Simulation summary

- HfO2/SiO2 on Si(001), O atom (bonded to 3 Hf at 1.97 to 2.08 Å; 3.0 Å from the defect's centre; 0.6 Å into the amorphous HfO2 from the SiO2/HfO2 interface nearest the channel's upper face) at an O vacancy (charge +2; 1.6 Å into the amorphous HfO2 from the SiO2/HfO2 interface nearest the channel's upper face) in a stack: r²SCAN ΔSCF on HSE06 geometries (remark: atoms' shifts narrowly missed their lab check; one small model of the interface; includes a wider rearrangement of the stack; atoms move off their sites; the defect has rebonded away from its first site; a final state kept from drawing electrons into an empty level; without the defect, a final state kept from drawing electrons into an empty level; not converged with the cell's size) O 1s core-level shift relative to the same atom in the defect-free structure 0.00 eV
- ruthenium metal [P63/mmc], pair of substitutional silicon (replacing ruthenium) and interstitial oxygen atoms, 96-site supercell, 3.19 Å apart, sharing 2 host neighbours, O beside 4 Ru: DFT (r2SCAN) excess relaxation volume of the pair over the two separated defects combined 0.1 Å3, largest shift in position of any host atom 0.37 Å, Bader charge on Si 0.31 e, minimum Si-Ru distance 2.59 Å, distance of the silicon atom from its nominal lattice position 0.08 Å, Bader charge on O -0.96 e
- gaseous S(OH)2, name: dihydroxosulfur: binary-encounter-Bethe (BEB) theory on G0W0 levels//ωB97X-D3(BJ) (remark: not checked against measurements) Maxwellian electron-impact ionization rate coefficient at T_e = 2 eV 2.1e-16 m³/s, Maxwellian electron-impact ionization rate coefficient at T_e = 3 eV 1.6e-15 m³/s, Maxwellian electron-impact ionization rate coefficient at T_e = 5 eV 9.7e-15 m³/s, Maxwellian electron-impact ionization rate coefficient at T_e = 10 eV 4.9e-14 m³/s
- ordered Hf0.5Zr0.5O2 [Pc], tungsten substituting for hafnium neighboring silicon substituting for hafnium, an ordered alloy, in its lowest form at each charge: hybrid DFT (HSE06) (remark: the supercell may bias an open shell's anisotropy; it may have changed its form; not checked against measurements) ε(+1/0) − E_VBM at ΔV/V = +1.5% (hydrostatic) 3.868 eV, defect level E(+1/0) − E_v, (001) biaxial strain of -2% 3.871 eV, defect level E(+1/0) − E_v, (001) biaxial strain of +2% 3.955 eV
- the reaction SiH3CH3* → CH3* + SiH3* on Co/Si-terminated CoSi(100) precovered with 20.5 Co per nm², 1.17 nm² cell: RPBE//rev-vdW-DF2 (remark: the path may rise further; only an estimate, as no saddle converged; further bonds break past the saddle) apparent activation barrier, referenced to the gas-phase reactant -0.59 eV
- decomposition of adsorbed Al(CH3)2F to adsorbed Al(CH3)F and adsorbed CH3 on Al/Co-terminated CoAl(110): optB88-vdW//rev-vdW-DF2 (remark: this method puts whole depositions too far uphill) energy change of the surface reaction, each species adsorbed on its own -0.62 eV
- p(2×2) asymmetric-dimer phase of bare Ge(100), band of the antisymmetric deformation of CH3 bonded to Si (mixed with the umbrella of CH3 bonded to N; 6 modes per cell) at the reacting site after the step SiMe3(NMe2) → SiMe3* + NMe2*, 1.3 nm² cell: rev-vdW-DF2 (remark: not checked against measurements; the product may have lower forms) IR intensity per cell with the field normal to the surface 3.8 km/mol
- tungsten monocarbide [P-6m2], B_{i} diffusion, on the way B takes a site of C and pushes that atom out, in the fastest direction, within the (001) plane, under 1 bar each of B2H6 and H2, as if the solution stayed dilute and no compound formed: PBEsol + harmonic transition-state theory on rescaled r²SCAN geometries and vibrations (remark: not checked against measurements; a lower path may have been missed; beyond the dilute limit, so only a formal value) common logarithm of the permeability coefficient in atoms per metre per second at 400 °C -9.4, common logarithm of the permeability coefficient in atoms per metre per second at 800 °C 4.5
- aqueous-phase Si–O bond breaking by HF2⁻ in the Si(OH)3-OC(O)CH3 cluster modelling deposited SiO2, 3 further explicit waters, etchant at 1 mol/L, associative path: ωB97M-V/SMD//B3LYP-D4 (remark: this method missed its lab check) Gibbs energy of activation at 25 °C taken as the largest increase from the reactants or any preceding minimum 23.9 kJ/mol, log10 of the reaction rate per bond in 1/s from the Eyring equation at 25 °C with 1 M etchant 8.6, common logarithm of the per-bond second-order rate constant k_2 in L mol⁻¹ s⁻¹ (Eyring theory, 25 °C, infinite dilution) 8.6
- monoclinic ZrO2 [P21/c], Si on Zr's site next to Ta on Zr's site, charge +1, atom: Ta with 7 O at 1.95 to 2.24 Å, part of the defect: r²SCAN ΔSCF (remark: such values missed their lab check, which had only other elements; the frozen core may make Ta's shifts 10 to 20% too large) Ta 4f core-level shift with respect to Ta_Zr in the +1 charge state -0.36 eV, initial-state contribution to the Ta 4f core-level shift relative to substitutional Ta on the Zr site in charge state +1 -0.37 eV, final-state contribution to the Ta 4f core-level shift relative to Ta on the Zr site in charge state +1 0.01 eV
- aqueous hydrolysis of the Si-O bond of Si(NH2)2(OH)-OSiH3 (SiON cluster model) assisted by NH3, 3 further explicit waters, etchant at 1 mol/L, associative path: ωB97M-V/SMD//B3LYP-D4 (remark: this method missed its lab check) Gibbs free energy change from the separated reactants to the product complex at 25 °C 38.8 kJ/mol
- 5-fold site on the ScF3(100) surface, ligand transfer F* + Sn(acac)2 → acac* + SnF(acac), which hands acac to a top Sc atom (originally bonded to 5 F), 1.62 nm² cell: RPBE//r²SCAN+rVV10 (remark: r2SCAN+rVV10 missed its lab check on barriers; a higher saddle may lie on the way; a lower path may exist; the saddle covers only a later part of the step) activation energy from the initial state 0.52 eV, E_TS relative to the separated reactants 0.19 eV
- dissociation of adsorbed SiH3Cl into adsorbed SiH3 and adsorbed Cl on Ni-terminated δ-Ni2Si(100), axes ordered b < a < c, at a PF3 precoverage of 2.9 nm⁻², 1.05 nm² cell: harmonic transition-state theory on rev-vdW-DF2 (remark: this method missed its lab check on clean surfaces' barriers; the layer rearranges into a higher form than its reference, and a lower one may exist; the barrier may be too high, as the path starts above the reactants' lowest state) log10 of the reverse reaction rate per site in s⁻¹ at unit coverages and 300 °C 3.9
- the reaction Ir(cod)Cp(g) + 2 chd(g) → Ir(s) + 3 C6H6(g) + 7/2 C2H2(g) + 4 H2(g), chd: 1,3-cyclohexadiene, cod: 1,5-cyclooctadiene: optB88-vdW//rev-vdW-DF2 (remark: this method missed its lab check, putting depositions too far uphill) ΔE_elec of reaction 7.01 eV, Gibbs reaction energy at 200 °C, all gases at 1 bar each 0.59 eV, Gibbs reaction energy at 300 °C, all gases at 1 bar each -0.50 eV, Gibbs reaction energy at 400 °C, all gases at 1 bar each -1.61 eV
- gold [Fm-3m], In solute atom at an Au lattice site, coherent TB on (111),: r²SCAN (VASP) Bader charge on In at the site closest to the fault plane 1.0 e, distance from In on the site closest to the fault plane to its nearest Au neighbor 2.927 Å, off-site shift Δr(In) at the site closest to the fault 0.00 Å, Bader charge of In far from the fault 1.0 e, shortest In–Au bond length far from the fault 2.925 Å, In off-site displacement (far from the fault plane) 0.00 Å
- beta-Si3N4 [P63/m], Sc on Si's site, charge 0, spin 1/2, about Cs symmetry, nucleus: Si with 4 N at 1.73 to 1.75 Å, 3.33 Å from the atom with the most spin, mean of 4 alike: hybrid DFT (HSE06) N↑ − N↓ in the atom's Voronoi cell 0.000 electrons, net s-electron spin within the atom's projector augmented-wave sphere -0.001 electrons, p-orbital spin population in the atom's PAW sphere -0.001 electrons, d-orbital spin population in the atom's PAW sphere 0.001 electrons
- cubic scandium(III) oxide [Ia-3], scandium-vacancy-assisted migration of scandium-site indium, path: the lowest for long-range travel, charge -3: DFT-PBEsol (remark: a rival form or path lies close; not checked against measurements) ΔP_min, lowest principal value of the transition-state elastic dipole tensor less the orientational average of the ground-state one (P > 0 for expansion) -7.8 eV, middle eigenvalue of ΔP = P_saddle − ⟨P_ground state⟩, with ⟨ ⟩ the average over orientations (positive for lattice expansion) 1.8 eV, max. principal value of the migration dipole tensor, transition state minus orientational average of the ground state (> 0 for expansion) 5.4 eV
- bare (10-10) surface of GaN, ordered monolayer of the carboxylic acid C7H5F9O2 (R-COOH → RCOO* + H*, R = 1H,1H,2H,2H-perfluorohexyl, H* on a surface anion), 3.04 molecules per nm², 1 per cell: rev-vdW-DF2 number of gauche defects in the chains 0 per cell, mean count of surface attachment bonds 2 per molecule, average distance from the adsorbate's O to the surface Ga atoms it is bonded to 1.99 Å
- unmodified aluminum (111), ordered monolayer of the phosphonic acid C11H26NO3P (R-PO(OH)2 → RPO3H* + ½ H2, R = 11-aminoundecyl), 3.63 molecules per nm², 1 per cell: rev-vdW-DF2 (remark: not checked against measurements; a thicker slab binds a little more weakly) ΔE_rxn per molecule (vs uncoated surface + gas, negative if favourable) -3.44 eV, area-normalised energy of reaction between the uncoated substrate and the vapour (negative when exothermic) -12.5 eV/nm²
- amorphous In-Zn-O with In:Zn = 1:2, O atom (neighbours Zn at 2.02 Å (which has 4 O), In at 2.12 Å (5 O), Zn at 2.16 Å (5 O), In at 2.19 Å (4 O); 2.85 Å from the defect) at an O vacancy (charge 0; the missing O was bonded to 2 In and 1 Zn; nearest metals Zn at 1.6 Å, In at 1.7 Å, In at 1.8 Å, In at 3.3 Å and Zn at 3.6 Å), 1 eV broadening, energy scale calibrated to ZnO's measured peak: r²SCAN with a full core hole (remark: such values missed their lab check; a learned potential made the glass) O K-edge XAS peak position (5th of 5 peaks) 545.0 eV
- antiparallel bilayer of H-WTe2 on HfS2 in AbC AcA stacking, sites lettered from the bottom, anions in capitals, strained to a common lattice: rev-vdW-DF2 (remark: not checked against measurements; rough, as the gap is nearly or fully closed; sensitive to the choice of valence shells) van der Waals gap (distance between facing atomic planes) 3.157 Å
- rutile TiO2 [P42/mnm], vacancy of Ti, net spin 2 μB at charge 0 and 1 μB at charge -1: HISS (remark: one charge is never the lowest (negative U); depends on the cell's size; the host also self-traps holes; such values missed their lab check) Franck-Condon photoionization energy for hole release from charge 0 3.73 eV
- 4H-carborundum, beryllium substituting for silicon neighboring aluminum substituting for silicon, 4H polytype, charge 0, spin 1/2, on the hexagonal site of Si and the quasi-cubic site of Si, about Cs symmetry, nucleus: Si with 4 C at 1.87 to 1.91 Å, 1.87 Å from the atom with the most spin, mean of 2 alike: PBEsol on HSE06 geometries (remark: the ground state is unsure; a mean over unlike nuclei or directions; may be spin-contaminated; the isotropic part lacks core polarization) isotropic hyperfine constant a(²⁹Si) 10.0 MHz, A_dip(²⁹Si) (A∥ = A_iso + 2A_dip) -0.30 MHz
- antipolar o-ZrO2 (Pbca) with 12.5% Sc cation substitution compensated by 3.12% vacancies on the O sublattice, clamped to the polar phase's (001) plane at -2% biaxial strain, in its own lowest orientation, one quasi-random Zr28Sc4O62 cell: r²SCAN+rVV10 crystal volume per cation-sublattice site 33.37 Å3, mean in-plane stress (tensile positive) -2.2 GPa
- diffusion of the pair of substitutional B and a vacancy on Si sites along the coincidence interface of tetragonal MoSi2(110) with Ta-terminated WC-type TaN(0001), matched at 4:9 surface cells, rotated by 0.1°, TaN strained by 2.8% and 2.5%: DFT-PBEsol (remark: the same calculation in r2SCAN missed its lab check; an idealized interface) activation energy for migration along [-111] 2.49 eV, migration energy barrier for the in-plane direction perpendicular to [-111] 2.49 eV, lowest-direction migration energy relative to bulk 1.88 eV, migration barrier in the easiest direction minus the bulk's, plus the segregation energy -0.44 eV
- gaseous CoCp(PF3), name: (cyclopentadienyl)(trifluorophosphine)cobalt: G0W0@ωB97X-D3(BJ)//ωB97X-D3(BJ) (remark: not checked against measurements) electron binding energy of occupied level 31, numbered downward from the highest with degenerate levels taken together 38.1 eV, electron binding energy of occupied level 32, numbered downward from the highest with degenerate levels taken together 39.6 eV
- In2O3 glass, reaction In-O + H2 → In-H + H-O of one molecule with one In-O bond, at one 2.11 Å bond picked as typical, with the attacked In bonded to 5 O, and the leaving O to 4 In at angles of 99°, 117° and 126° to the bond, at the transition state: r²SCAN+rVV10 (remark: a learned potential made the glass; other bonds change too; reducing the cations instead may be far more favourable) Bader atomic charge Q of the attacked indium centre 1.88 e, AIM charge on the departing oxygen atom -1.24 e, Bader charge on the attacking H atom of the molecule -0.29 e, q_Bader(transferred H) 0.34 e
- hydroxylated α-cristobalite SiO2(101) (single silanols, 4.9 OH/nm²), reaction O-Ti(OEt)3* + H2O → O-Ti(OH)(OEt)2* + EtOH (co-reactant's ligand exchange; following O-H* + Ti(OEt)4 → O-Ti(OEt)3* + EtOH; the grafted Ti is bonded to one O of the surface), 1.63 nm² cell: transition-state theory on HSE06-D3(BJ)//r²SCAN+rVV10 with a ωB97M-V cluster correction (remark: r2SCAN+rVV10 missed its lab check on barriers; the products lie above the transition state) log10 of the number of barrier crossings per second per free site from the gas at 1 Torr and 100 °C 4.8, log10 of the number of barrier crossings per second per free site from the gas at 1 Torr and 200 °C 4.1, log10 of the number of barrier crossings per second per free site from the gas at 1 Torr and 300 °C 3.6, log10 of the number of barrier crossings per second per free site from the gas at 1 Torr and 400 °C 3.3, log10 surface reaction rate constant (s⁻¹, from the adsorbed state, 100 °C) 7.9, log10 surface reaction rate constant (s⁻¹, from the adsorbed state, 200 °C) 8.9
- reaction Rh(EtCp)(cod)* → Rh(cyclo[CH2CH2CHCHCH2CHCHCH])(EtCp)* + H* on Rh(211) precovered with 7.9 O per nm², 1.78 nm² cell, cod: 1,5-cyclooctadiene: harmonic transition-state theory on r²SCAN+rVV10//rev-vdW-DF2 (remark: the same calculation in rev-vdW-DF2 missed its lab check on clean surfaces' barriers; the layer rearranges into a higher form than its reference, and a lower one may exist; the slab's lower magnetic state isn't used; may be too fast, as any rise to the separated fragments isn't counted) lg(k_fwd/s⁻¹) at 200 °C 5.2, lg(k_fwd/s⁻¹) at 300 °C 6.3, lg(k_fwd/s⁻¹) at 400 °C 7.2, log10 γ (reaction probability per gas-phase collision with the surface, no blocking by the layer, 300 °C) 0.0
- loss of the Cp ligand from surface-bound AlH2Cp, with AlH2 and Cp both left adsorbed, on Al/Rh-terminated RhAl(110): harmonic transition-state theory on r²SCAN+rVV10//rev-vdW-DF2 (remark: the same calculation in rev-vdW-DF2 missed its lab check on barriers; an adsorbate's ring lies on the surface, and has nearly left its metal) lg(k_fwd/s⁻¹) at 200 °C 8.9, lg(k_fwd/s⁻¹) at 300 °C 9.8, lg(k_fwd/s⁻¹) at 400 °C 10.4
- reaction Cu(P(CH3)3)Cp(g) + 3 AlH3(N(CH3)3)(g) → CuAl2(s) + AlCp(g) + 3 N(CH3)3(g) + P(CH3)3(g) + 9/2 H2(g): CCSD(T) with measured sublimation enthalpies and rev-vdW-DF2's formation energy of the solid heat of reaction at 298 K (ΔH) 0.83 eV
- amorphous InGa3Zn2O8 capped with amorphous HfO2, Hf atom (bonded to 6 O at 1.98 to 2.37 Å; 5.6 Å from the defect's centre; 1.3 Å into the amorphous HfO2 from the interface) at an O vacancy with added H (charge +3; 4.2 Å into the amorphous InGa3Zn2O8 from the interface) in a stack: PBEsol ΔSCF on HSE06 geometries (remark: atoms' shifts narrowly missed their lab check; one small model of the interface; includes a wider rearrangement of the stack; atoms move off their sites; the passivant doesn't stay bonded at the defect; the frozen core made Hf's shifts 21% too large in test molecules) Hf 4f core-level shift relative to the same atom in the defect-free structure 0.37 eV, contribution of initial-state effects to the hafnium 4f XPS shift compared with the same atom without the defect 0.37 eV, Hf 4f ΔBE, final-state part (with defect minus without, same atom) 0.00 eV